{"compound": "fcc Al(110) on a monoclinic Sb₂AsS₂(20-1) substrate", "method": "r²SCAN+rVV10", "shortest film–substrate distance [Å]": 2.55, "interface dipole potential [eV]": 0.0302}
{"compound": "Im-3m Nb(110) on I-42m Cu2CdGeTe4(001)", "method": "r²SCAN+rVV10", "shortest film–substrate distance [Å]": 2.65, "interface dipole potential [eV]": 0.160}